Task: estimate the r²SCAN+rVV10 result for the reaction Nb-O + NH3 → Nb-NH2 + H-O of one molecule with one Nb-O bond in amorphous Nb2O5 (at one 2.01 Å bond picked as typical, with the attacked Nb bonded to 5 O, and the leaving O to 3 Nb at angles of 105° and 124° to the bond, at the transition state) (remark: a learned potential made the glass; other bonds change too).
Answer: Nb–O distance (attacked atom to leaving atom) 2.63 angstrom, Nb(attacked)–N(molecule) distance 2.25 angstrom, d(N_molecule–H_transferred) 1.96 angstrom and distance between the leaving O and the transferred H 0.97 angstrom